| Compound | Symmetry | System | Functional | Magnetic ions' share of the states at the poorer edge of that gap [%] |
|---|---|---|---|---|
| Li₂FeO₃ | C2/m | double counting: following, kelvin: 600 | PBEsol+DMFT at 600 K | 43 |
| zinc thiochromite | Imma | double counting: following, kelvin: 600 | PBEsol+DMFT at 600 K | 34 |